According to SevenNet-l3i5 (machine-learned potential), tetragonal Al5 Co1 Nb1 Ti1 in P4/mmm has an elastic tensor component C<sub>44</sub> of 42.75 GPa, a Poisson's ratio (Voigt–Reuss–Hill average) of 0.385, a polycrystalline P-wave velocity of 6.022 km/s, a shear sound speed (polycrystalline) of 2.601 km/s and a Debye temperature from elastic wave velocities of 352.6 K.

According to vdW-DF-cx, tetragonal N6 Sc5 Y1 in P4/mmm (remark: doubtful: differences from other cells or methods may come from unequal k-meshes, smearings or other settings) has a wavenumber of the lowest-lying optical phonon at the Brillouin zone centre (negative if imaginary) of 120.8 cm⁻¹.

According to MACE-MPA-0+D3(BJ) (machine-learned potential), monoclinic Bi1 Cd1 Cl1 O2 in P2<sub>1</sub>/m (+0.5% [001] uniaxial strain) has an E<sub>strain</sub> of 0.112 meV per atom and an axial stress under uniaxial loading (tensile positive) of 0.373 GPa.

According to PBE+D3(BJ), trigonal Nb1 S3 Se1 W1 in P3m1 ((0001) in-plane biaxial strain of -0.8%) has a calculated band gap E<sub>g</sub> of 0.00 eV.

According to GGA-PBEsol, TlSe-type KInS<sub>2</sub> (remark: without LO-TO splitting) has a top zone-centre optical mode of 334 cm⁻¹.

According to GGA-PBEsol, monoclinic BST50 (BaSrTi<sub>2</sub>O<sub>6</sub>) in Cm ((010) in-plane biaxial strain of +0.8%) has an atomic volume of 12.5 Å³/atom.

According to WC, B2 cobalt aluminide in Pm-3m has a D(E) averaged from about 0.2 eV below to about 0.2 eV above E<sub>F</sub> of 0.430 states/eV per atom and a mean carrier speed at the Fermi energy of 2.832 10⁵ m/s.

According to GGA-PBE, orthorhombic As4 Mn5 V1 in Cmc2<sub>1</sub> has an atomic volume of 14.6 Å³/atom.